Simulation summary

[PET-OMAD-S (machine-learned potential)] TiTaNb in I4mm (remark: without LO-TO splitting): highest phonon wavenumber at q = 0 (without LO–TO splitting) = 202 1/cm
[DFT (PBEsol)] Mg2Si(10-10) slab in P-62m, hexagonal, 18.2 Å thick: electronic density of states near the Fermi level (within about 0.2 eV) = 0.252 states/eV per atom
[r2SCAN meta-GGA] CaC2-type BaO2(100) slab, 3.8 Å thick: E_surf = 0.79 J m⁻²
[r2SCAN meta-GGA] In4GaBAs6 in P1, triclinic, Ge-on-B substitution, sublattice concentration 1/4: lattice parameter a = 4.144 Å, lattice constant b = 8.219 Å, cell parameter along the c axis = 9.347 Å, mean dopant–neighbour distance over the 4 closest atoms = 2.615 Å, atomic volume change ΔΩ/Ω0 = 1.726 %
[r2SCAN meta-GGA] Au7Ag2In2(110) slab in C2/m, monoclinic, 12.4 Å thick (remark: doubtful: the cells may differ in a second way, such as a distortion that only some of them made, so their differences needn't come from the stated change): work function Φ = 4.45 eV
[r²SCAN+D3(BJ)] RuInI6 in C2, monoclinic, 2D sheet, number of layers: 1: magnetization M = 0.12 Bohr magnetons per atom
[DFT-LDA] K4Ba4Hg4Bi3Sb in P-43m, cubic (remark: doubtful: the k-points may have missed a band edge, or a crossing of bands): calculated band gap = 0.78 eV
[PET-OMat-S (machine-learned potential)] LaFe2Si(11-20) slab in R-3m, rhombohedral, 4.0 Å thick: E_surf = 1.49 J m⁻²
[MVS] CaAl2S2Se2 in Cccm, neutral Al interstitial, 56-atom cell: total spin magnetic moment of the cell = 0.994 Bohr magnetons, highest spin moment of any atom = 0.114 Bohr magnetons
[M11-L] Ba3Mg2Zn in P4/mmm, tetragonal: electronic density of states near the Fermi level (within about 0.4 eV) = 1.166 states/eV per atom
[r2SCAN meta-GGA] Sr2Zn3SnGe4 in P-4m2, tetragonal, neutral Zn on the Ge site (site 1 of 3), 30 atoms per supercell: average nearest-neighbor outward relaxation at the defect site = -0.026 Å, maximum host-atom displacement = 0.100 Å
[DFT (PBEsol)] BaScAuS3(110) slab in Cmcm, orthorhombic, 11.3 Å thick: CBM depth below vacuum = 3.64 eV
[DFT (PBEsol)] ZrO2(010) slab in C2/m, monoclinic, 16.3 Å thick: CBM depth below vacuum = 2.75 eV; vs measured: ZrO2 (phase not stated): electron affinity 2.07 eV
[HSE06 hybrid DFT] Sr2AuBi in Fm-3m, (110) surface, 8.3 Å film: CBM depth below vacuum = 3.07 eV
[DFT (PBEsol)] Rh2PdSi2(101) slab in P4/mbm, tetragonal, 10.3 Å thick: electronic density of states near the Fermi level (within about 0.2 eV) = 0.456 states/eV per atom
[HSE06 hybrid DFT] Sr2FeO3(001) slab in Immm, orthorhombic, 12.4 Å thick: magnetization M = 0.67 Bohr magnetons per atom
[r2SCAN meta-GGA] ThTlTe2Cl in P-1, triclinic, Se-on-Cl substitution, sublattice concentration 1/6 (remark: doubtful: the moment doesn't fit the electron count, so bands are partly filled on this k-mesh): calculated widest DOS gap near the Fermi level EF = 1.585 eV, calculated E_gap (HOMO-LUMO) = 0.000 eV
[r2SCAN meta-GGA] KCdCO3F in P-6c2, neutral F vacancy, 42-atom cell, from the pure elements: formation energy = 5.42 eV
[r2SCAN meta-GGA] MoCo8 in I4/mmm, (001) surface, 3.5 Å film (remark: doubtful: the cell isn't fully relaxed): work function Φ = 4.52 eV
[r²SCAN+D3(BJ)] TaBSe in R-3m, rhombohedral, 2D sheet, 2-layer (remark: doubtful): energy of cleavage = 0.64 J m⁻²
[r2SCAN meta-GGA] V4SiSb2(101) slab in I4/mcm, tetragonal, 10.5 Å thick: electronic density of states near the Fermi level (within about 0.2 eV) = 0.817 states/eV per atom
[DFT (PBEsol)] TaNbCrRu in P4mm, tetragonal: electronic density of states near the Fermi level (within about 0.2 eV) = 0.434 states/eV per atom, average electron speed at the Fermi level = 3.681 10⁵ m/s, Hill shear modulus = 95.08 GPa, Young's modulus E in the Hill approximation = 253.4 GPa, C11 = 436.8 GPa, C12 = 159.0 GPa
[HSE06 hybrid DFT] YTaN2 in R-3m, (10-10) surface, 3.7 Å film (remark: doubtful): electronic density of states near the Fermi level (within about 0.2 eV) = 0.242 states/eV per atom
[r2SCAN meta-GGA] MgCuAs, (11-20) slab, ≈8-Å-thick layer with the outermost Mg substituted by Cd, indices in the ordered crystal's lattice basis: CBM depth below vacuum = 4.29 eV
[r²SCAN+SOC] AuCu4Sn in F-43m, cubic, Si-on-Sn substitution, sublattice concentration 1/4: electronic density of states near the Fermi level (within about 0.4 eV) = 0.330 states/eV per atom
[DFT (PBEsol)] Ca4Bi2O in I4/mmm, As substituting for Bi, 1 in 10: calculated widest DOS gap near the Fermi level EF = 0.780 eV, calculated E_gap (HOMO-LUMO) = 0.780 eV
[N12-SX] BaTiF6, (11-20) slab, ≈7 Å thick, F → H substitution at the outermost F sites: CBM depth below vacuum = 2.95 eV
[DFT-LDA] Cs2HgClBr3(100) slab in Immm, orthorhombic, 13.6 Å thick: CBM depth below vacuum = 4.35 eV
[r²SCAN+rVV10] Cr2PdTe6 in P-31m, sheet, 2 layers: work function Φ = 5.25 eV
[PET-OMat-S (machine-learned potential)] Sc2Hf3Co2 in P-1: V/N = 19.2 Å^3/atom
[HSE06 hybrid DFT] Mg4MnCd3S4Te4 in Cm: highest spin moment of any atom = 4.512 Bohr magnetons, mixing energy relative to MgCdSTe and MgMnSTe in the Pmc21 structure = -0.447 meV per atom
[r2SCAN meta-GGA] rock-salt GaTe in Fm-3m, Sn substituting for Ga, 1 in 27 (remark: doubtful): electronic density of states near the Fermi level (within about 0.4 eV) = 0.472 states/eV per atom